First-principles data

1. O vacancy with added 2 H near the interface of HfO2/SiO2 on Si(001), 0.1 Å into the amorphous SiO2 from interface 1, the upper (001) face of silicon against SiO2: r2SCAN (remark: one site in one model; this method missed its lab check) Si-H bond length, charge state 0 1.494 Å, harmonic Si–H stretching wavenumber in charge state 0 2122 cm^-1, anharmonic Si-H stretch wavenumber, charge state 0 2040 cm^-1, harmonic vibrational frequency of the Si-D stretch, charge 0 1527 cm^-1, Si-D stretch frequency including anharmonicity, defect charge 0 1484 cm^-1
2. O vacancy with added 2 H near the interface of SiO2 on relaxed Si0.25Ge0.75(001), within non-crystalline SiO2, 0.0 Å from interface no. 1: r2SCAN (remark: one site in one model; this method missed its lab check) Si-H bond length, charge state 0 1.479 Å, harmonic Si–H stretching wavenumber in charge state 0 2219 cm^-1, anharmonic Si-H stretch wavenumber, charge state 0 2149 cm^-1, harmonic vibrational frequency of the Si-D stretch, charge 0 1597 cm^-1, Si-D stretch frequency including anharmonicity, defect charge 0 1560 cm^-1
3. an O vacancy with added 2 H near the interface of SiO2 on the polar faces of 4H-SiC, 3.1 Å into the amorphous SiO2 from interface 1, the Si face, (0001), of 4H-SiC against SiO2: r2SCAN (remark: one site in one model; its depth differs with its charge; this method missed its lab check) Si-H bond length, charge state 0 1.455 Å, harmonic Si–H stretching wavenumber in charge state 0 2369 cm^-1, anharmonic Si-H stretch wavenumber, charge state 0 2305 cm^-1, harmonic vibrational frequency of the Si-D stretch, charge 0 1705 cm^-1, Si-D stretch frequency including anharmonicity, defect charge 0 1671 cm^-1